Calculated properties

[r2SCAN-L] MgAs2O6 [P-31m] (remark: doubtful): hole mass (harmonic mean over directions) = 3.234 m_e
[GGA-PBEsol] CaSb2HfO6 [R3]: hole mass (harmonic mean over directions) = 4.647 m_e
[r2SCAN+D3(BJ)] LiK₂CsCl₄ [Cmmm, #65] (remark: doubtful): hole mass (harmonic mean over directions) = 1.687 m_e
[r2SCAN+D3(BJ)] KFrCl₂ [R3̄m, #166] (remark: doubtful): hole mass (harmonic mean over directions) = 1.561 m_e
[r2SCAN+rVV10] Rh₄Ti₃HfAs₄ [P4̄3m, #215]: hole mass (harmonic mean over directions) = 0.477 m_e, energy of mixing from TiRhAs and HfRhAs in the F-43m structure = 6.781 meV/atom
[TASK] Hf₂SiS₆ [P3̄1m, #162]: hole mass (harmonic mean over directions) = 0.867 m_e
[HSE06] YSbO3 [R3m] (remark: doubtful): hole mass (harmonic mean over directions) = 2.118 m_e
[GGA-PBEsol] Al₄C₂SSe [I4̄, #82]: hole mass (harmonic mean over directions) = 0.433 m_e, shear modulus (Hill average) = 63.56 GPa, Young's modulus (Hill average) = 160.2 GPa, elastic constant C11 = 169.3 GPa, elastic constant C12 = 78.73 GPa
[r²SCAN] BiCdBa₂As [Cmc2₁, #36] (remark: doubtful: the gap is so narrow that the bands may be inverted): hole mass (harmonic mean over directions) = 0.209 m_e
[MVS] NbLaMg₂O₆ [R3, #146]: hole mass (harmonic mean over directions) = 1.705 m_e
[mBJ] Na6OTe2 [P-3m1] (remark: doubtful): hole mass (harmonic mean over directions) = 1.124 m_e
[rVV10] Sn₃Se₂I₂ [C2/m, #12]: hole mass (harmonic mean over directions) = 0.267 m_e
[optB88-vdW] YSr₂SbO₆ [C2/m, #12] (remark: doubtful): hole mass (harmonic mean over directions) = 2.453 m_e
[GGA-PBEsol] CdBe₂SSe₂ [Cmc2₁, #36]: hole mass (harmonic mean over directions) = 0.462 m_e, shear modulus (Hill average) = 37.11 GPa, Young's modulus (Hill average) = 95.20 GPa, Poisson's ratio (Hill average) = 0.283, longitudinal speed of sound in a polycrystal = 5.111 km/s
[N12] RbAlO₂ (rubidium aluminate) [I4̄2d, #122]: hole mass (harmonic mean over directions) = 1.928 m_e
[mBEEF] NaSnCl₃ (sodium trichlorostannate) [R3c, #161]: hole mass (harmonic mean over directions) = 1.874 m_e